Sr3Pu2HfAs6 [C2/m] was studied in r2SCAN+rVV10, where its electron effective mass m_e* at 3° from a equals 11 m0, its electron effective mass along b equals 12 m0 and its electron effective mass at 3° from the normal to the ab plane equals 22 m0.

Rb2MnGeTe4 [I-42m] was studied in r2SCAN+rVV10, where its electron mass m* in the basal (ab) plane equals 0.42 m0 and its electron m* (∥ c) equals 0.51 m0.

Ag2HgSF2 [Cmcm] was studied in r²SCAN, where its electron effective mass along [100] equals 0.37 m0, its electron effective mass along b equals 0.43 m0 and its electron m* (∥ c) equals 0.56 m0.

C10H12Br6N4O [Fdd2] was studied in r2SCAN+rVV10, where its electron effective mass along [100] equals 3.0 m0 and its electron m* (∥ c) equals 6.3 m0.

Within r²SCAN, RbKReF6 [P-31c] is found to have an electron mass m* in the basal (ab) plane of 48 m0.

Within r2SCAN+rVV10, Hg3SiTe2F6 [C2/m] is found to have an electron mass 2° off the c-axis of 0.29 m0, an electron effective mass along b of 0.32 m0 and an effective mass of electrons at an angle of 2° to the normal of the (100) plane of 1.4 m0.

C16H18BrNO2 [P2_1] was studied in r2SCAN+rVV10, where its effective mass of electrons at an angle of 2° to the normal of the (100) plane equals 2.3 m0, its electron effective mass along b equals 3.6 m0 and its electron mass 2° off the c-axis equals 22 m0.

Within r2SCAN+rVV10, ordered CuI0.5Cl1.5 [Pm] is found to have an electron effective mass along [100] of 4.7 m0 and an electron effective mass along b of 10 m0.